With WC, we obtain for Au2Pt7(0001) surface (space group #162) (13.7 Å thick film) (remark: doubtful: it includes the strain energy of another functional's geometry) a surface energy of 1.75 J/m2.
Calculations on a neutral Pt-on-Bi antisite in Pt5SiBi (space group P4/mmm) (28-atom cell) with optB86b-vdW (remark: doubtful: the average over energy may be far from the value at the Fermi level itself, and can even change the other way) yield a density of states within about 0.4 eV of the Fermi level of 0.498 states/eV per atom.
With LDA, we obtain for the (001) surface of Fe2PdNi6 (space group C2/m) (7.1 Å film) a net magnetic moment of 1.11 μB/atom.
Calculations on indium substituting for palladium (site 2 of 3) in Pd4Zr3 (space group #148) (1 in every 16 substituted) with r2SCAN yield a density of states within about 0.4 eV of the Fermi level of 0.752 states/eV per atom.